Computed values

## ScInAlN3 (scandium indium aluminum nitride) (P3m1, trigonal), uniaxially strained by +2% along [0001]
PET-OMat-S (machine-learned potential) results
lowest zone-center optical phonon frequency (negative if imaginary): 114.9 cm^-1